crystal  symmetry  system  theory  remark  result
PtNiSi2 (100) surface  Pmn21  slab thickness = 3.5 Å  DFT-PBEsol  -  D(E) averaged from about 0.2 eV below to about 0.2 eV above E_F 0.584 states/eV per atom
TaW2  Fmmm  -  DFT-PBE  -  D(E) averaged from about 0.2 eV below to about 0.2 eV above E_F 0.460 states/eV per atom; average Fermi velocity 7.547 10⁵ m/s
Mn3Sn  P63/mmc  -  DFT-r2SCAN  doubtful  D(E) averaged from about 0.2 eV below to about 0.2 eV above E_F 0.934 states/eV per atom; spin polarization near the Fermi level -15.07 %
Li2Au5 (110) surface  C2/m  slab thickness = 8.0 Å  DFT-PBE  doubtful  D(E) averaged from about 0.2 eV below to about 0.2 eV above E_F 0.272 states/eV per atom
cubic NbC  -  -  DFT-r2SCAN  -  D(E) averaged from about 0.2 eV below to about 0.2 eV above E_F 0.355 states/eV per atom; average Fermi velocity 8.361 10⁵ m/s
CrSi2 (110) surface  I4/mmm  slab thickness = 6.5 Å  DFT-PBEsol  doubtful  D(E) averaged from about 0.2 eV below to about 0.2 eV above E_F 0.917 states/eV per atom
Ti2VC3 (001) surface  Immm  slab thickness = 13.5 Å  DFT-PBEsol  -  D(E) averaged from about 0.2 eV below to about 0.2 eV above E_F 0.371 states/eV per atom
Co3Pd  Imm2  (100) surface, 6.4 Å film  DFT-PBEsol  -  D(E) averaged from about 0.2 eV below to about 0.2 eV above E_F 1.257 states/eV per atom; spin polarization near the Fermi level -74.50 %; largest single-site spin moment (m_max) 2.018 Bohr magnetons
CoGa3  P42/mnm  (100) surface, 12.5 Å film  DFT-PBE  -  D(E) averaged from about 0.2 eV below to about 0.2 eV above E_F 0.539 states/eV per atom
HfZrN2 (11-20) surface  P-6m2  slab thickness = 4.8 Å  DFT-PBE  -  D(E) averaged from about 0.2 eV below to about 0.2 eV above E_F 0.652 states/eV per atom
D022 TaAl3 (100) surface  -  slab thickness = 11.5 Å  RPBE  -  D(E) averaged from about 0.2 eV below to about 0.2 eV above E_F 0.399 states/eV per atom
Mn2IrAu (110) surface  P4/mmm  slab thickness = 5.9 Å  DFT-PBEsol  not the ground state  D(E) averaged from about 0.2 eV below to about 0.2 eV above E_F 1.076 states/eV per atom; spin polarization near the Fermi level 16.48 %; largest single-site spin moment (m_max) 3.787 Bohr magnetons
TiMoSi2  P-6m2  -  DFT (LDA)  -  D(E) averaged from about 0.2 eV below to about 0.2 eV above E_F 0.515 states/eV per atom; average Fermi velocity 4.136 10⁵ m/s
1T-TiSe2  P-3m1  sheet, 3 layers  LDA (VWN)  -  D(E) averaged from about 0.2 eV below to about 0.2 eV above E_F 0.319 states/eV per atom
Heusler LiAg2Sn (110) surface  Fm-3m  slab thickness = 6.9 Å  DFT-PBEsol  -  D(E) averaged from about 0.2 eV below to about 0.2 eV above E_F 0.392 states/eV per atom
NiCuIn (11-20) surface  P3m1  slab thickness = 8.4 Å  DFT-PBE  -  D(E) averaged from about 0.2 eV below to about 0.2 eV above E_F 0.527 states/eV per atom
PdNiSi2  Pmc21  -  DFT (LDA)  -  D(E) averaged from about 0.2 eV below to about 0.2 eV above E_F 0.277 states/eV per atom
TiCrAlC (10-10) surface  P-3m1  slab thickness = 10.3 Å  DFT-PBE  doubtful  D(E) averaged from about 0.2 eV below to about 0.2 eV above E_F 0.896 states/eV per atom
TiTaGeSi3  C2  -  RPBE  -  D(E) averaged from about 0.2 eV below to about 0.2 eV above E_F 0.269 states/eV per atom
FeS  P4/nmm  2D sheet, 3 layers thick  DFT (LDA)  doubtful  D(E) averaged from about 0.2 eV below to about 0.2 eV above E_F 0.535 states/eV per atom
Mn2FeGe (100) surface  Ama2  slab thickness = 4.2 Å  DFT (LDA)  -  D(E) averaged from about 0.2 eV below to about 0.2 eV above E_F 0.974 states/eV per atom; spin polarization near the Fermi level -53.67 %; largest single-site spin moment (m_max) 3.546 Bohr magnetons
LuNi2B2C  I4/mmm  -  WC  -  D(E) averaged from about 0.2 eV below to about 0.2 eV above E_F 0.477 states/eV per atom
Ta2WMo2  Fmmm  -  DFT-r2SCAN  -  D(E) averaged from about 0.2 eV below to about 0.2 eV above E_F 0.549 states/eV per atom
Al4P2S3  -  (11-20)-oriented slab, thickness ≈ 8 Å, indices referred to the ordered cell  DFT-PBE  doubtful  D(E) averaged from about 0.2 eV below to about 0.2 eV above E_F 0.497 states/eV per atom
alpha-Ta2C (10-10) surface  -  slab thickness = 16.1 Å  DFT-r2SCAN  -  D(E) averaged from about 0.2 eV below to about 0.2 eV above E_F 0.511 states/eV per atom
YP  Fm-3m  (001) surface, 11.2 Å film  DFT-PBEsol  -  D(E) averaged from about 0.2 eV below to about 0.2 eV above E_F 0.090 states/eV per atom
HfSbCl  P3m1  2D sheet, thickness 1 layer  PBE+D3(BJ)  -  D(E) averaged from about 0.2 eV below to about 0.2 eV above E_F 0.540 states/eV per atom
1T-VS2  -  2D sheet, 2 layers thick  r2SCAN+D3(BJ)  -  D(E) averaged from about 0.2 eV below to about 0.2 eV above E_F 0.737 states/eV per atom
TaMoN2 (100) surface  Imm2  slab thickness = 4.3 Å  DFT-PBEsol  -  D(E) averaged from about 0.2 eV below to about 0.2 eV above E_F 0.719 states/eV per atom
PtGa4  Ccce  -  rev-vdW-DF2  doubtful  D(E) averaged from about 0.2 eV below to about 0.2 eV above E_F 0.354 states/eV per atom
SnGe3  C2/m  -  DFT-PBEsol  doubtful  D(E) averaged from about 0.2 eV below to about 0.2 eV above E_F 0.058 states/eV per atom
rutile VO2  P42/mnm  -  DFT-PBEsol  -  D(E) averaged from about 0.2 eV below to about 0.2 eV above E_F 0.507 states/eV per atom; spin polarization near the Fermi level 82.60 %; largest single-site spin moment (m_max) 1.016 Bohr magnetons